ZnInAlO₄ in No. 63, point defect Fᵢ by r²SCAN, against HSE06's band edges => defect's deepest level, from the nearer band edge 1.47 eV, defect's acceptor level, above the valence-band top 1.47 eV
LiAgSiS₃ in No. 14, point defect P_S by r²SCAN+rVV10, against HSE06's band edges => defect's deepest level, from the nearer band edge 1.36 eV, defect's acceptor level, above the valence-band top 1.36 eV, defect's classical barrier to capture 3.48 eV
CdBeTe₂ in No. 29, point defect Sb_Te by r²SCAN+rVV10, against HSE06's band edges => defect's deepest level, from the nearer band edge 0.60 eV, defect's acceptor level, above the valence-band top 0.60 eV, defect's classical barrier to capture 4.30 eV, peak energy of the acceptor's emission 1.90 eV
Cu₂Zn₅BeAl₂Se₄S₆ in No. 5, point defect As_Se by r²SCAN, against HSE06's band edges => defect's deepest level, from the nearer band edge 0.43 eV, defect's acceptor level, above the valence-band top 0.43 eV, defect's classical barrier to capture 4.49 eV, peak energy of the acceptor's emission 2.19 eV
MoSeCl in P-1, interstitial H by r²SCAN+rVV10, against HSE06's band edges => defect's deepest level, from the nearer band edge 0.67 eV, defect's donor level, below the conduction-band bottom 0.98 eV, defect's acceptor level, above the valence-band top 0.72 eV, formation energy of interstitial H⁺ at the valence-band top 1.61 eV
Cu₃Be₂B₃Te₈ in No. 17, point defect Hᵢ by r²SCAN+rVV10, against HSE06's band edges => defect's deepest level, from the nearer band edge 0.27 eV, defect's donor level, below the conduction-band bottom 1.60 eV, defect's acceptor level, above the valence-band top 0.27 eV, formation energy of interstitial H⁺ at the valence-band top 1.69 eV
Be2Ge2AsP3 in C2, B on Ge's site by a hydrogen-like model (on r²SCAN's band mass) (remark: a hydrogen-like estimate) => defect's deepest level, from the nearer band edge 0.04 eV, B's acceptor level above the valence-band top 0.04 eV
LiAgGa₂O₄ in No. 7, point defect Zn_Ga by r²SCAN, against HSE06's band edges => defect's deepest level, from the nearer band edge 1.13 eV, dopant acceptor level above the valence-band top 1.47 eV